Relaxed structures from a DFT study of these cases:
- a 2-atom Zn cluster on bare θ-TaN(0001), ending in Ta
- a single Zn adatom on bare θ-TaN(0001), ending in Ta
- a 3-atom Zn cluster on bare θ-TaN(0001), ending in Ta
- a 4-atom Zn cluster on bare θ-TaN(0001), ending in Ta
- a 5-atom Zn cluster on bare θ-TaN(0001), ending in Ta
- a 6-atom Zn cluster on bare θ-TaN(0001), ending in Ta

They can include metastable forms and reference structures, such as a clean host or a free molecule. Learned potentials proposed many of the starting structures, and made any amorphous part.

A slab (N36Ta48Zn4), relaxed in PBEsol with the first 36 atoms held:
88
Lattice="10.1499 0 0 -5.0749 8.79 0 0 0 27.1" pbc="T T F"
Ta 0 0 2
Ta 5.075 0 2
Ta 2.537 1.465 2
Ta 7.612 1.465 2
Ta 0 2.93 2
Ta 5.075 2.93 2
Ta -2.538 4.395 2
Ta 2.537 4.395 2
Ta 0 5.86 2
Ta 5.075 5.86 2
Ta -2.538 7.325 2
Ta 2.537 7.325 2
N 3.383 0 3.44
N 8.458 0 3.44
N 0.846 1.465 3.44
N 5.921 1.465 3.44
N -1.692 2.93 3.44
N 3.383 2.93 3.44
N 0.846 4.395 3.44
N 5.921 4.395 3.44
N -1.692 5.86 3.44
N 3.383 5.86 3.44
N -4.229 7.325 3.44
N 0.846 7.325 3.44
Ta 0 0 4.88
Ta 5.075 0 4.88
Ta 2.537 1.465 4.88
Ta 7.612 1.465 4.88
Ta 0 2.93 4.88
Ta 5.075 2.93 4.88
Ta -2.538 4.395 4.88
Ta 2.537 4.395 4.88
Ta 0 5.86 4.88
Ta 5.075 5.86 4.88
Ta -2.538 7.325 4.88
Ta 2.537 7.325 4.88
N 3.382 0.001 6.316
N 0.845 1.464 6.319
N 5.921 1.466 6.316
N -1.692 2.93 6.317
N 3.381 2.93 6.318
N 0.845 4.396 6.318
N 5.92 4.395 6.317
N -1.691 5.861 6.316
N 3.383 5.859 6.319
N -4.228 7.325 6.318
N 0.847 7.325 6.316
N 3.384 8.789 6.318
Ta 5.075 0.001 7.75
Ta 2.534 1.466 7.755
Ta 7.613 1.466 7.756
Ta -0.004 2.93 7.756
Ta 5.075 2.931 7.756
Ta -2.538 4.394 7.752
Ta 2.535 4.395 7.761
Ta -0.001 5.862 7.757
Ta 5.076 5.857 7.756
Ta -2.536 7.325 7.757
Ta 2.539 7.322 7.755
Ta -5.074 8.788 7.761
N 3.384 0.002 9.149
N 0.847 7.327 9.149
N 8.462 0.005 9.164
N 0.829 1.459 9.166
N 5.932 1.485 9.162
N 3.385 2.936 9.164
N 8.445 2.927 9.165
N 0.833 4.402 9.169
N 5.924 4.383 9.165
N 3.386 5.843 9.166
N -1.69 5.863 9.166
N -4.217 7.317 9.169
Ta 5.085 0.018 10.599
Ta 2.533 1.466 10.62
Ta 7.627 1.473 10.627
Ta -0.028 2.932 10.612
Ta 5.074 2.947 10.627
Ta -2.534 4.401 10.609
Ta 2.521 4.379 10.641
Ta 5.09 5.837 10.612
Ta -0.008 5.865 10.634
Ta -2.529 7.321 10.634
Ta 2.54 7.322 10.62
Ta 5.068 8.768 10.641
Zn 1.115 1.563 12.723
Zn 3.334 6.142 12.723
Zn 3.688 0.414 12.756
Zn 1.051 7.796 12.756

A slab (N36Ta48Zn4), relaxed in PBEsol with the first 36 atoms held:
88
Lattice="10.1499 0 0 -5.0749 8.79 0 0 0 27.1" pbc="T T F"
Ta 0 0 2
Ta 5.075 0 2
Ta 2.537 1.465 2
Ta 7.612 1.465 2
Ta 0 2.93 2
Ta 5.075 2.93 2
Ta -2.538 4.395 2
Ta 2.537 4.395 2
Ta 0 5.86 2
Ta 5.075 5.86 2
Ta -2.538 7.325 2
Ta 2.537 7.325 2
N 3.383 0 3.44
N 8.458 0 3.44
N 0.846 1.465 3.44
N 5.921 1.465 3.44
N -1.692 2.93 3.44
N 3.383 2.93 3.44
N 0.846 4.395 3.44
N 5.921 4.395 3.44
N -1.692 5.86 3.44
N 3.383 5.86 3.44
N -4.229 7.325 3.44
N 0.846 7.325 3.44
Ta 0 0 4.88
Ta 5.075 0 4.88
Ta 2.537 1.465 4.88
Ta 7.612 1.465 4.88
Ta 0 2.93 4.88
Ta 5.075 2.93 4.88
Ta -2.538 4.395 4.88
Ta 2.537 4.395 4.88
Ta 0 5.86 4.88
Ta 5.075 5.86 4.88
Ta -2.538 7.325 4.88
Ta 2.537 7.325 4.88
N 3.383 0 6.318
N 0.845 1.465 6.319
N 5.921 1.465 6.318
N -1.692 2.93 6.318
N 3.381 2.931 6.318
N 0.845 4.396 6.32
N 5.92 4.395 6.318
N -1.692 5.861 6.319
N 3.383 5.859 6.318
N -4.228 7.324 6.32
N 0.846 7.325 6.318
N 3.385 8.789 6.318
Ta 5.075 0.001 7.752
Ta 2.534 1.467 7.753
Ta 7.614 1.464 7.756
Ta -0.002 2.931 7.757
Ta 5.074 2.931 7.756
Ta 2.534 4.394 7.76
Ta 7.612 4.394 7.754
Ta -0.002 5.86 7.76
Ta 5.076 5.859 7.757
Ta -2.537 7.324 7.76
Ta 2.541 7.324 7.753
Ta 5.076 8.787 7.76
N 8.467 0.008 9.169
N 0.834 1.464 9.163
N 5.93 1.482 9.162
N 3.386 2.941 9.169
N 8.447 2.926 9.167
N 0.833 4.4 9.178
N 5.923 4.383 9.167
N 3.388 5.85 9.162
N -1.693 5.858 9.174
N -4.218 7.317 9.178
N 0.847 7.321 9.155
N -1.697 8.789 9.155
Ta 0.018 0.015 10.635
Ta 2.525 1.451 10.612
Ta 7.622 1.471 10.623
Ta -0.034 2.932 10.616
Ta 5.075 2.941 10.623
Ta 2.541 4.419 10.635
Ta 7.61 4.391 10.615
Ta 5.093 5.832 10.616
Ta -0.012 5.868 10.643
Ta -2.526 7.319 10.643
Ta 2.531 7.308 10.612
Ta -0.002 8.787 10.608
Zn 1.785 2.63 12.723
Zn 3.921 7.25 12.723
Zn 3.813 0.603 12.773
Zn 1.157 8.008 12.773

A slab (N36Ta48Zn4), relaxed in PBEsol with the first 36 atoms held:
88
Lattice="10.1499 0 0 -5.0749 8.79 0 0 0 27.1" pbc="T T F"
Ta 0 0 2
Ta 5.075 0 2
Ta 2.537 1.465 2
Ta 7.612 1.465 2
Ta 0 2.93 2
Ta 5.075 2.93 2
Ta -2.538 4.395 2
Ta 2.537 4.395 2
Ta 0 5.86 2
Ta 5.075 5.86 2
Ta -2.538 7.325 2
Ta 2.537 7.325 2
N 3.383 0 3.44
N 8.458 0 3.44
N 0.846 1.465 3.44
N 5.921 1.465 3.44
N -1.692 2.93 3.44
N 3.383 2.93 3.44
N 0.846 4.395 3.44
N 5.921 4.395 3.44
N -1.692 5.86 3.44
N 3.383 5.86 3.44
N -4.229 7.325 3.44
N 0.846 7.325 3.44
Ta 0 0 4.88
Ta 5.075 0 4.88
Ta 2.537 1.465 4.88
Ta 7.612 1.465 4.88
Ta 0 2.93 4.88
Ta 5.075 2.93 4.88
Ta -2.538 4.395 4.88
Ta 2.537 4.395 4.88
Ta 0 5.86 4.88
Ta 5.075 5.86 4.88
Ta -2.538 7.325 4.88
Ta 2.537 7.325 4.88
N 8.457 0.001 6.319
N 0.845 1.465 6.318
N 5.92 1.466 6.318
N -1.692 2.931 6.318
N 3.383 2.929 6.318
N 0.847 4.394 6.318
N 5.921 4.394 6.318
N -1.691 5.86 6.318
N 3.382 5.861 6.318
N -4.229 7.326 6.318
N 0.846 7.325 6.318
N -1.692 8.789 6.318
Ta 0 0 7.757
Ta 5.074 0 7.757
Ta 2.538 1.464 7.755
Ta 7.612 1.466 7.757
Ta 0 2.931 7.757
Ta 5.076 2.929 7.758
Ta -2.538 4.394 7.758
Ta 2.537 4.395 7.758
Ta 0 5.859 7.755
Ta 5.074 5.861 7.754
Ta -2.537 7.325 7.758
Ta 2.537 7.325 7.757
N 3.384 0.001 9.172
N 8.457 0.001 9.164
N 0.851 1.472 9.168
N 5.92 1.46 9.17
N -1.687 2.928 9.17
N 3.373 2.927 9.162
N 0.843 4.395 9.172
N 5.915 4.403 9.171
N -1.684 5.867 9.162
N 3.377 5.856 9.164
N -4.223 7.329 9.164
N 0.837 7.324 9.168
Ta 10.14 0.015 10.62
Ta 2.519 1.45 10.621
Ta 7.614 1.463 10.617
Ta 0.013 2.924 10.621
Ta 5.042 2.908 10.62
Ta -2.503 4.412 10.62
Ta 2.541 4.383 10.624
Ta 0.021 5.868 10.621
Ta 5.065 5.876 10.613
Ta -2.528 7.317 10.622
Ta 2.529 7.342 10.62
Ta -0.001 8.775 10.621
Zn 6.707 3.02 12.755
Zn 4.455 4.379 12.815
Zn 6.673 5.675 12.813
Zn 4.327 7.135 12.757

A slab (N36Ta48Zn4), relaxed in PBEsol with the first 36 atoms held:
88
Lattice="10.1499 0 0 -5.0749 8.79 0 0 0 27.1" pbc="T T F"
Ta 0 0 2
Ta 5.075 0 2
Ta 2.537 1.465 2
Ta 7.612 1.465 2
Ta 0 2.93 2
Ta 5.075 2.93 2
Ta -2.538 4.395 2
Ta 2.537 4.395 2
Ta 0 5.86 2
Ta 5.075 5.86 2
Ta -2.538 7.325 2
Ta 2.537 7.325 2
N 3.383 0 3.44
N 8.458 0 3.44
N 0.846 1.465 3.44
N 5.921 1.465 3.44
N -1.692 2.93 3.44
N 3.383 2.93 3.44
N 0.846 4.395 3.44
N 5.921 4.395 3.44
N -1.692 5.86 3.44
N 3.383 5.86 3.44
N -4.229 7.325 3.44
N 0.846 7.325 3.44
Ta 0 0 4.88
Ta 5.075 0 4.88
Ta 2.537 1.465 4.88
Ta 7.612 1.465 4.88
Ta 0 2.93 4.88
Ta 5.075 2.93 4.88
Ta -2.538 4.395 4.88
Ta 2.537 4.395 4.88
Ta 0 5.86 4.88
Ta 5.075 5.86 4.88
Ta -2.538 7.325 4.88
Ta 2.537 7.325 4.88
N 8.458 0.001 6.318
N 0.846 1.464 6.318
N 5.921 1.464 6.318
N -1.691 2.93 6.318
N 3.382 2.929 6.318
N 0.847 4.396 6.318
N 5.921 4.396 6.318
N -1.692 5.859 6.317
N 3.383 5.861 6.318
N 0.845 7.326 6.317
N 5.92 7.324 6.318
N -1.693 8.789 6.318
Ta 5.074 0 7.757
Ta 10.149 0 7.757
Ta 2.537 1.464 7.757
Ta 7.613 1.465 7.758
Ta 0.001 2.931 7.755
Ta 5.074 2.929 7.754
Ta -2.538 4.396 7.758
Ta 2.537 4.395 7.758
Ta 0 5.859 7.756
Ta 5.075 5.86 7.758
Ta -2.538 7.324 7.757
Ta 2.538 7.326 7.755
N 0.837 1.466 9.168
N 5.927 1.461 9.164
N -1.684 2.923 9.161
N 3.376 2.933 9.164
N 0.844 4.395 9.171
N 5.916 4.387 9.171
N -1.687 5.862 9.169
N 3.373 5.864 9.161
N -4.23 7.33 9.17
N 0.851 7.318 9.167
N -1.693 8.789 9.164
N 3.384 8.788 9.171
Ta -0.001 0.015 10.62
Ta 2.529 1.449 10.62
Ta 7.621 1.473 10.623
Ta 0.021 2.922 10.62
Ta 5.065 2.914 10.614
Ta -2.502 4.378 10.619
Ta 2.538 4.408 10.621
Ta 0.013 5.866 10.62
Ta 5.043 5.883 10.619
Ta -2.537 7.327 10.617
Ta 2.52 7.339 10.62
Ta -0.01 8.773 10.619
Zn 4.359 1.646 12.756
Zn 6.679 3.129 12.817
Zn 4.444 4.404 12.811
Zn 6.721 5.76 12.754

A slab (N36Ta48Zn4), relaxed in PBEsol with the first 36 atoms held:
88
Lattice="10.1499 0 0 -5.0749 8.79 0 0 0 27.1" pbc="T T F"
Ta 0 0 2
Ta 5.075 0 2
Ta 2.537 1.465 2
Ta 7.612 1.465 2
Ta 0 2.93 2
Ta 5.075 2.93 2
Ta -2.538 4.395 2
Ta 2.537 4.395 2
Ta 0 5.86 2
Ta 5.075 5.86 2
Ta -2.538 7.325 2
Ta 2.537 7.325 2
N 3.383 0 3.44
N 8.458 0 3.44
N 0.846 1.465 3.44
N 5.921 1.465 3.44
N -1.692 2.93 3.44
N 3.383 2.93 3.44
N 0.846 4.395 3.44
N 5.921 4.395 3.44
N -1.692 5.86 3.44
N 3.383 5.86 3.44
N -4.229 7.325 3.44
N 0.846 7.325 3.44
Ta 0 0 4.88
Ta 5.075 0 4.88
Ta 2.537 1.465 4.88
Ta 7.612 1.465 4.88
Ta 0 2.93 4.88
Ta 5.075 2.93 4.88
Ta -2.538 4.395 4.88
Ta 2.537 4.395 4.88
Ta 0 5.86 4.88
Ta 5.075 5.86 4.88
Ta -2.538 7.325 4.88
Ta 2.537 7.325 4.88
N 8.458 0.001 6.318
N 0.845 1.464 6.318
N 5.92 1.466 6.318
N -1.692 2.932 6.318
N 3.382 2.929 6.318
N 0.846 4.395 6.318
N 5.921 4.394 6.318
N -1.691 5.86 6.318
N 3.382 5.86 6.318
N -4.229 7.326 6.318
N 0.847 7.326 6.318
N -1.692 8.789 6.318
Ta 0.001 0.001 7.758
Ta 5.075 -0.001 7.757
Ta 2.537 1.464 7.757
Ta 7.613 1.466 7.755
Ta -0.001 2.93 7.757
Ta 5.074 2.93 7.757
Ta -2.537 4.395 7.758
Ta 2.537 4.395 7.757
Ta 0.001 5.861 7.756
Ta 5.074 5.859 7.754
Ta -2.538 7.326 7.758
Ta 2.537 7.325 7.758
N 3.388 0.003 9.169
N 8.448 0.003 9.162
N 0.846 1.47 9.169
N 5.926 1.458 9.168
N -1.691 2.929 9.172
N 3.383 2.929 9.163
N 0.837 4.396 9.167
N 5.927 4.391 9.164
N -1.684 5.853 9.162
N 3.376 5.863 9.163
N 0.844 7.326 9.172
N 5.915 7.317 9.171
Ta 5.088 0.007 10.621
Ta 10.116 0.022 10.619
Ta 2.539 1.468 10.616
Ta 7.595 1.479 10.622
Ta -0.001 2.945 10.621
Ta 5.065 2.914 10.619
Ta -2.529 4.403 10.622
Ta 2.528 4.378 10.619
Ta 5.064 5.844 10.613
Ta 0.02 5.852 10.621
Ta -2.503 7.309 10.62
Ta 2.54 7.337 10.624
Zn 4.334 4.588 12.757
Zn -3.476 6.051 12.812
Zn 4.459 7.345 12.817
Zn -3.443 8.706 12.758

A slab (N36Ta48Zn4), relaxed in PBEsol with the first 36 atoms held:
88
Lattice="10.1499 0 0 -5.0749 8.79 0 0 0 27.1" pbc="T T F"
Ta 0 0 2
Ta 5.075 0 2
Ta 2.537 1.465 2
Ta 7.612 1.465 2
Ta 0 2.93 2
Ta 5.075 2.93 2
Ta -2.538 4.395 2
Ta 2.537 4.395 2
Ta 0 5.86 2
Ta 5.075 5.86 2
Ta -2.538 7.325 2
Ta 2.537 7.325 2
N 3.383 0 3.44
N 8.458 0 3.44
N 0.846 1.465 3.44
N 5.921 1.465 3.44
N -1.692 2.93 3.44
N 3.383 2.93 3.44
N 0.846 4.395 3.44
N 5.921 4.395 3.44
N -1.692 5.86 3.44
N 3.383 5.86 3.44
N -4.229 7.325 3.44
N 0.846 7.325 3.44
Ta 0 0 4.88
Ta 5.075 0 4.88
Ta 2.537 1.465 4.88
Ta 7.612 1.465 4.88
Ta 0 2.93 4.88
Ta 5.075 2.93 4.88
Ta -2.538 4.395 4.88
Ta 2.537 4.395 4.88
Ta 0 5.86 4.88
Ta 5.075 5.86 4.88
Ta -2.538 7.325 4.88
Ta 2.537 7.325 4.88
N 3.384 0 6.319
N 8.457 -0.001 6.317
N 0.847 1.464 6.319
N 5.92 1.465 6.319
N 3.383 2.929 6.319
N 8.457 2.93 6.318
N 0.846 4.394 6.319
N 5.92 4.396 6.32
N -1.693 5.86 6.318
N 3.383 5.86 6.32
N -4.229 7.325 6.319
N 0.846 7.324 6.32
Ta 0.002 -0.001 7.755
Ta 5.074 -0.001 7.761
Ta 2.537 1.464 7.76
Ta 7.61 1.466 7.754
Ta 0 2.93 7.759
Ta 5.074 2.932 7.759
Ta 2.536 4.395 7.759
Ta 7.612 4.394 7.759
Ta 0 5.858 7.757
Ta 5.074 5.86 7.762
Ta -2.536 7.326 7.759
Ta 2.537 7.323 7.76
N 0.852 1.476 9.172
N 5.911 1.464 9.169
N -1.687 2.937 9.17
N 3.377 2.937 9.168
N 0.842 4.39 9.173
N 5.914 4.402 9.176
N -1.684 5.855 9.166
N 3.378 5.861 9.18
N -4.223 7.314 9.171
N 0.847 7.319 9.176
N -1.682 8.787 9.177
N 3.373 8.784 9.156
Ta 7.604 1.435 10.616
Ta 2.56 1.487 10.628
Ta -0.006 2.929 10.625
Ta 5.051 2.942 10.627
Ta -2.528 4.419 10.625
Ta 2.534 4.382 10.626
Ta -0.006 5.854 10.619
Ta 5.072 5.868 10.636
Ta -2.519 7.306 10.628
Ta 2.527 7.32 10.644
Ta 0.006 8.786 10.637
Ta 5.056 8.779 10.598
Zn 6.853 2.697 12.729
Zn -3.525 8.763 12.714
Zn 8.911 1.019 12.823
Zn 0.315 0.94 14.699

A slab (N36Ta48Zn4), relaxed in PBEsol with the first 36 atoms held:
88
Lattice="10.1499 0 0 -5.0749 8.79 0 0 0 27.1" pbc="T T F"
Ta 0 0 2
Ta 5.075 0 2
Ta 2.537 1.465 2
Ta 7.612 1.465 2
Ta 0 2.93 2
Ta 5.075 2.93 2
Ta -2.538 4.395 2
Ta 2.537 4.395 2
Ta 0 5.86 2
Ta 5.075 5.86 2
Ta -2.538 7.325 2
Ta 2.537 7.325 2
N 3.383 0 3.44
N 8.458 0 3.44
N 0.846 1.465 3.44
N 5.921 1.465 3.44
N -1.692 2.93 3.44
N 3.383 2.93 3.44
N 0.846 4.395 3.44
N 5.921 4.395 3.44
N -1.692 5.86 3.44
N 3.383 5.86 3.44
N -4.229 7.325 3.44
N 0.846 7.325 3.44
Ta 0 0 4.88
Ta 5.075 0 4.88
Ta 2.537 1.465 4.88
Ta 7.612 1.465 4.88
Ta 0 2.93 4.88
Ta 5.075 2.93 4.88
Ta -2.538 4.395 4.88
Ta 2.537 4.395 4.88
Ta 0 5.86 4.88
Ta 5.075 5.86 4.88
Ta -2.538 7.325 4.88
Ta 2.537 7.325 4.88
N 3.384 0 6.316
N 8.457 0 6.32
N 0.846 1.464 6.318
N 5.921 1.466 6.319
N -1.692 2.93 6.319
N 3.384 2.931 6.319
N 0.846 4.394 6.318
N 5.919 4.395 6.32
N -1.693 5.859 6.317
N 3.382 5.861 6.32
N -4.23 7.326 6.317
N 0.847 7.324 6.319
Ta 5.075 -0.001 7.754
Ta 2.538 1.466 7.754
Ta 7.611 1.466 7.759
Ta 0.001 2.931 7.757
Ta 5.074 2.93 7.761
Ta 2.537 4.395 7.757
Ta 7.61 4.395 7.756
Ta 0.001 5.858 7.754
Ta 5.073 5.86 7.758
Ta -2.538 7.325 7.753
Ta 2.538 7.324 7.763
Ta -5.075 8.788 7.753
N 3.376 0 9.162
N 8.456 0.004 9.166
N 0.853 1.48 9.162
N 5.92 1.467 9.173
N -1.686 2.932 9.167
N 3.386 2.936 9.171
N 0.845 4.391 9.173
N 5.906 4.4 9.171
N -1.683 5.863 9.159
N 3.381 5.857 9.179
N 0.852 7.312 9.166
N 5.921 7.315 9.164
Ta 2.554 1.482 10.615
Ta 7.623 1.475 10.641
Ta 0.007 2.925 10.623
Ta 5.068 2.941 10.639
Ta -2.535 4.433 10.607
Ta 2.546 4.385 10.618
Ta -0.011 5.844 10.619
Ta 5.062 5.857 10.627
Ta -2.523 7.308 10.617
Ta 2.522 7.312 10.647
Ta -0.018 8.769 10.591
Ta 5.073 8.788 10.607
Zn -3.675 8.755 12.727
Zn 6.581 0.243 12.753
Zn 7.138 2.867 12.768
Zn 9.084 0.842 12.86

A slab (N36Ta48Zn4), relaxed in PBEsol with the first 36 atoms held:
88
Lattice="10.1499 0 0 -5.0749 8.79 0 0 0 27.1" pbc="T T F"
Ta 0 0 2
Ta 5.075 0 2
Ta 2.537 1.465 2
Ta 7.612 1.465 2
Ta 0 2.93 2
Ta 5.075 2.93 2
Ta -2.538 4.395 2
Ta 2.537 4.395 2
Ta 0 5.86 2
Ta 5.075 5.86 2
Ta -2.538 7.325 2
Ta 2.537 7.325 2
N 3.383 0 3.44
N 8.458 0 3.44
N 0.846 1.465 3.44
N 5.921 1.465 3.44
N -1.692 2.93 3.44
N 3.383 2.93 3.44
N 0.846 4.395 3.44
N 5.921 4.395 3.44
N -1.692 5.86 3.44
N 3.383 5.86 3.44
N -4.229 7.325 3.44
N 0.846 7.325 3.44
Ta 0 0 4.88
Ta 5.075 0 4.88
Ta 2.537 1.465 4.88
Ta 7.612 1.465 4.88
Ta 0 2.93 4.88
Ta 5.075 2.93 4.88
Ta -2.538 4.395 4.88
Ta 2.537 4.395 4.88
Ta 0 5.86 4.88
Ta 5.075 5.86 4.88
Ta -2.538 7.325 4.88
Ta 2.537 7.325 4.88
N 3.383 0.001 6.316
N 8.457 0 6.318
N 0.844 1.464 6.317
N 5.92 1.466 6.318
N -1.692 2.93 6.317
N 3.383 2.931 6.318
N 0.847 4.396 6.319
N 5.921 4.396 6.318
N -1.69 5.859 6.317
N 3.385 5.86 6.32
N 0.846 7.324 6.318
N 5.919 7.325 6.319
Ta 5.073 0.001 7.753
Ta 2.537 1.466 7.753
Ta 7.611 1.465 7.756
Ta 0 2.93 7.755
Ta 5.075 2.931 7.759
Ta -2.535 4.394 7.754
Ta 2.538 4.396 7.76
Ta -0.001 5.858 7.761
Ta 5.075 5.861 7.763
Ta -2.536 7.326 7.753
Ta 2.536 7.324 7.757
Ta 5.074 8.789 7.757
N 3.386 0.01 9.16
N 8.454 0.009 9.165
N 0.848 1.449 9.162
N 5.914 1.468 9.17
N 3.389 2.923 9.166
N 8.457 2.918 9.163
N 0.847 4.393 9.17
N 5.926 4.391 9.163
N -1.683 5.866 9.171
N 3.384 5.861 9.177
N -4.225 7.334 9.165
N 0.835 7.332 9.164
Ta 5.071 0.006 10.611
Ta 2.527 1.459 10.618
Ta 7.597 1.46 10.628
Ta 0.017 2.893 10.605
Ta 5.061 2.938 10.633
Ta 2.535 4.385 10.623
Ta 7.6 4.384 10.612
Ta 0.021 5.872 10.644
Ta 5.087 5.867 10.637
Ta -2.536 7.333 10.598
Ta 2.52 7.347 10.61
Ta 5.063 8.788 10.634
Zn -1.004 4.221 12.726
Zn 3.284 5.901 12.727
Zn -3.138 5.711 12.807
Zn 5.125 5.626 14.285

A slab (N36Ta48Zn4), relaxed in PBEsol with the first 36 atoms held:
88
Lattice="10.1499 0 0 -5.0749 8.79 0 0 0 27.1" pbc="T T F"
Ta 0 0 2
Ta 5.075 0 2
Ta 2.537 1.465 2
Ta 7.612 1.465 2
Ta 0 2.93 2
Ta 5.075 2.93 2
Ta -2.538 4.395 2
Ta 2.537 4.395 2
Ta 0 5.86 2
Ta 5.075 5.86 2
Ta -2.538 7.325 2
Ta 2.537 7.325 2
N 3.383 0 3.44
N 8.458 0 3.44
N 0.846 1.465 3.44
N 5.921 1.465 3.44
N -1.692 2.93 3.44
N 3.383 2.93 3.44
N 0.846 4.395 3.44
N 5.921 4.395 3.44
N -1.692 5.86 3.44
N 3.383 5.86 3.44
N -4.229 7.325 3.44
N 0.846 7.325 3.44
Ta 0 0 4.88
Ta 5.075 0 4.88
Ta 2.537 1.465 4.88
Ta 7.612 1.465 4.88
Ta 0 2.93 4.88
Ta 5.075 2.93 4.88
Ta -2.538 4.395 4.88
Ta 2.537 4.395 4.88
Ta 0 5.86 4.88
Ta 5.075 5.86 4.88
Ta -2.538 7.325 4.88
Ta 2.537 7.325 4.88
N 0.848 1.465 6.318
N 5.92 1.465 6.317
N -1.691 2.931 6.317
N 3.385 2.931 6.317
N 0.845 4.393 6.317
N 5.919 4.397 6.318
N -1.693 5.859 6.317
N 3.381 5.861 6.317
N -4.23 7.327 6.317
N 0.844 7.323 6.318
N -1.69 8.789 6.317
N 3.384 8.789 6.317
Ta 0.001 0.001 7.759
Ta 2.542 1.465 7.756
Ta 7.612 1.465 7.754
Ta 0.001 2.929 7.759
Ta 5.075 2.932 7.759
Ta 2.537 4.395 7.753
Ta 7.61 4.396 7.759
Ta -0.003 5.856 7.756
Ta 5.072 5.864 7.756
Ta -2.538 7.325 7.753
Ta 2.535 7.324 7.759
Ta 0 8.788 7.759
N 0.867 1.464 9.164
N 5.912 1.465 9.162
N -1.688 2.937 9.162
N 3.387 2.935 9.165
N 0.848 4.389 9.165
N 5.91 4.413 9.164
N -1.698 5.859 9.165
N 3.376 5.86 9.165
N -4.227 7.331 9.165
N 0.834 7.305 9.164
N -1.688 8.784 9.165
N 3.387 8.782 9.162
Ta 0.027 0.011 10.628
Ta 2.572 1.466 10.627
Ta 7.611 1.463 10.583
Ta 0.025 2.918 10.629
Ta 5.071 2.959 10.628
Ta 2.538 4.395 10.609
Ta 7.589 4.411 10.629
Ta -0.018 5.829 10.628
Ta 5.058 5.89 10.627
Ta -2.538 7.326 10.609
Ta 2.515 7.309 10.629
Ta -0.003 8.763 10.629
Zn 8.447 0.024 12.73
Zn 5.947 1.468 12.73
Zn 8.444 2.905 12.73
Zn 7.613 1.464 14.62

A slab (N36Ta48Zn4, net moment 4 μB), relaxed in r2SCAN+rVV10 with the first 36 atoms held:
88
Lattice="10.1499 0 0 -5.0749 8.79 0 0 0 27.1" pbc="T T F"
Ta 0 0 2
Ta 5.075 0 2
Ta 2.537 1.465 2
Ta 7.612 1.465 2
Ta 0 2.93 2
Ta 5.075 2.93 2
Ta -2.538 4.395 2
Ta 2.537 4.395 2
Ta 0 5.86 2
Ta 5.075 5.86 2
Ta -2.538 7.325 2
Ta 2.537 7.325 2
N 3.383 0 3.44
N 8.458 0 3.44
N 0.846 1.465 3.44
N 5.921 1.465 3.44
N -1.692 2.93 3.44
N 3.383 2.93 3.44
N 0.846 4.395 3.44
N 5.921 4.395 3.44
N -1.692 5.86 3.44
N 3.383 5.86 3.44
N -4.229 7.325 3.44
N 0.846 7.325 3.44
Ta 0 0 4.88
Ta 5.075 0 4.88
Ta 2.537 1.465 4.88
Ta 7.612 1.465 4.88
Ta 0 2.93 4.88
Ta 5.075 2.93 4.88
Ta -2.538 4.395 4.88
Ta 2.537 4.395 4.88
Ta 0 5.86 4.88
Ta 5.075 5.86 4.88
Ta -2.538 7.325 4.88
Ta 2.537 7.325 4.88
N 3.382 0.001 6.322
N 0.845 1.464 6.325
N 5.921 1.466 6.322
N -1.692 2.93 6.323
N 3.382 2.93 6.324
N 0.845 4.396 6.323
N 5.92 4.394 6.323
N -1.691 5.861 6.322
N 3.383 5.859 6.324
N -4.228 7.324 6.323
N 0.847 7.325 6.322
N 3.384 8.789 6.324
Ta 5.075 0.001 7.763
Ta 2.534 1.466 7.767
Ta 7.613 1.465 7.768
Ta -0.004 2.93 7.768
Ta 5.075 2.931 7.768
Ta 2.535 4.395 7.773
Ta 7.612 4.394 7.765
Ta -0.001 5.862 7.769
Ta 5.077 5.857 7.768
Ta -2.536 7.325 7.769
Ta 2.539 7.323 7.767
Ta -5.074 8.788 7.773
N 3.383 0.002 9.168
N 8.462 0.005 9.182
N 0.828 1.46 9.183
N 5.931 1.484 9.181
N 3.385 2.936 9.182
N 8.446 2.927 9.183
N 0.834 4.401 9.186
N 5.924 4.383 9.183
N 3.387 5.842 9.183
N -1.69 5.862 9.185
N -4.218 7.318 9.186
N 0.848 7.326 9.168
Ta 5.084 0.017 10.63
Ta 2.532 1.467 10.649
Ta -0.029 2.933 10.639
Ta -2.534 4.4 10.641
Ta 5.091 5.837 10.64
Ta 2.541 7.321 10.649
Ta 7.628 1.474 10.659
Ta 5.074 2.948 10.659
Ta 2.521 4.379 10.671
Ta -0.008 5.864 10.664
Ta -2.53 7.32 10.664
Ta 5.069 8.768 10.671
Zn 3.691 0.419 12.788
Zn 1.118 1.567 12.757
Zn 3.335 6.147 12.757
Zn 1.055 7.802 12.788
